{"compound": "amorphous SiO2 with 4.1×10¹⁴ OH/cm²", "system": "reaction [C5H13O2Si]* + Mo(CO)6 → [C5H13O2Si]Mo(CO)5* + CO at a full inhibitor layer of trimethoxy(propyl)silane (bound by Si(nPr)(OMe)3 + H* → SiC5H13O2* + CH4O; 2.8 per nm²), in-plane cell area 1.45 nm², pressure of the gas 10 Pa", "method": "transition-state theory on optB88-vdW//r2SCAN+rVV10", "remark": "not checked against measurements; one patch of a glass that a learned potential made; the slab has a lower form; with estimated vibrations", "Arrhenius activation energy of the reaction from the adsorbed state at 250 °C [eV]": 1.58, "base-10 logarithm of the unimolecular rate constant from the adsorbed state in s⁻¹ at 250 °C": -3.1, "log10 kr (reverse reaction, kr in s⁻¹) at 250 °C": 10.3, "log10 of the reaction probability at 250 °C": -14.4}
{"compound": "NH2/NH-terminated amorphous Si3N4 (4.3 NH2/nm², 4.3 NH/nm²)", "system": "reaction N-H* + Hf(NMe2)4 → N-Hf(NMe2)3* + HNMe2 (Hf(NMe2)4 = tetrakis(dimethylamido)hafnium) at a full inhibitor layer of HCOOH (bound by HCOOH + NH2* → CHO2* + NH3; 4.3 per nm²), in-plane cell area 1.16 nm², pressure of the gas 10 Pa", "method": "transition-state theory on optB88-vdW//r2SCAN+rVV10", "remark": "not checked against measurements; an unconfirmed saddle; its edge-sharing tetrahedra may be unusually reactive; one patch of a glass that a learned potential made; the slab has a lower form; with estimated vibrations", "Arrhenius activation energy of the reaction from the adsorbed state at 250 °C [eV]": 0.65, "base-10 logarithm of the unimolecular rate constant from the adsorbed state in s⁻¹ at 250 °C": 6.9, "log10 kr (reverse reaction, kr in s⁻¹) at 250 °C": 7.6, "log10 of the reaction probability at 250 °C": -3.1}
{"compound": "amorphous Al2O3 with 7.2×10¹⁴ OH/cm²", "system": "reaction C3H9OSi* + H2 → C3H10OSi + H* at a full inhibitor layer of (dimethylamino)trimethylsilane (bound by SiMe3(NMe2) + H* → SiC3H9* + C2H7N; 2.7 per nm²), in-plane cell area 1.11 nm², pressure of the gas 10 Pa", "method": "transition-state theory on rev-vdW-DF2//r2SCAN+rVV10", "remark": "r2SCAN+rVV10 missed its lab check on layers' densities and losses; one patch of a glass that a learned potential made; the slab has a lower form", "Arrhenius activation energy of the reaction from the adsorbed state at 250 °C [eV]": 1.98, "base-10 logarithm of the unimolecular rate constant from the adsorbed state in s⁻¹ at 250 °C": -8.8, "log10 kr (reverse reaction, kr in s⁻¹) at 250 °C": 10.3, "log10 of the reaction probability at 250 °C": -21.1}